{"compound": "tetragonal ScTaCo₂Bi₂", "space_group": "I-42d", "method": "GGA-PBEsol", "mass per unit volume [g/cm^3]": 11.37, "E_compound − E_competing phases [meV per atom]": 75}
{"compound": "tetragonal KNa₃(N₃)₄", "space_group": "P422", "method": "r2SCAN meta-GGA", "mass per unit volume [g/cm^3]": 2.13, "E_compound − E_competing phases [meV per atom]": 27, "crystal binding energy relative to isolated atoms [eV per atom]": 3.96}
{"compound": "rhombohedral Na₂TiMoO₆", "space_group": "R3", "method": "r2SCAN+U", "mass per unit volume [g/cm^3]": 4.21, "E_compound − E_competing phases [meV per atom]": 54}
{"compound": "SnTe", "space_group": "Pnma", "experimental value": "SnTe (Fm-3m): cohesive energy = 568 kJ/mol (heats of formation); SnTe (β, cubic, Fm-3m): density = 6.445 g/cm³", "method": "r2SCAN+rVV10", "mass per unit volume [g/cm^3]": 6.32, "E_compound − E_competing phases [meV per atom]": 14, "crystal binding energy relative to isolated atoms [eV per atom]": 3.22}